DFT (r2SCAN) gives MgV2Pd8 (C2/m) a mean Bader basin volume (Mg) of 5.4 Å³, a mean Bader basin volume (V) of 10.2 Å³ and a mean Bader basin volume (Pd) of 17.2 Å³.
DFT (r2SCAN) predicts that Hf$_{3}$PdC (Cmcm, orthorhombic) has a mean Bader basin volume (Hf) of 15.0 Å³, a mean Bader basin volume (Pd) of 25.7 Å³ and a mean Bader basin volume (C) of 14.3 Å³.
DFT (r2SCAN) predicts that BaPdHfSe$_{3}$ (Cmcm, orthorhombic) has a mean Bader basin volume (Ba) of 25.8 Å³, a mean Bader basin volume (Pd) of 19.4 Å³, a mean Bader basin volume (Hf) of 13.8 Å³ and a mean Bader basin volume (Se) of 28.4 Å³.
r2SCAN+U gives FeTiSbO$_{6}$ (P$\bar{3}$1c, trigonal) a calculated least direct gap of 2.40 eV and a calculated band gap with spin-orbit coupling of 2.38 eV.
r2SCAN+rVV10 predicts that CsYb$_{3}$Se$_{4}$ (P6$_{3}$/mmc, hexagonal) has a calculated band gap with spin-orbit coupling of 0.00 eV.
DFT (r2SCAN) gives KCa$_{3}$RhO$_{6}$ (R$\bar{3}$c, rhombohedral) a mean Bader charge (K) of 0.77 e, a mean Bader charge (Ca) of 1.59 e, a mean Bader charge (Rh) of 1.68 e and a mean Bader charge (O) of -1.20 e.
r2SCAN+rVV10 gives AuAlTe (C2/m, monoclinic) (remark: metallic, and in good metals electrons carry most of the heat) a bulk over shear modulus of 1.69, a longitudinal sound speed of 2.69 km/s, a transverse sound speed of 1.55 km/s, a mean sound speed of 1.72 km/s, a Debye temperature of 177 K and a minimum lattice thermal conductivity of 0.38 W/(m K).
r2SCAN+U+rVV10 gives CsNiRhBr$_{6}$ (P312, trigonal) a mean Bader basin volume (Cs) of 39.3 Å³, a mean Bader basin volume (Ni) of 11.1 Å³, a mean Bader basin volume (Rh) of 14.5 Å³ and a mean Bader basin volume (Br) of 33.6 Å³.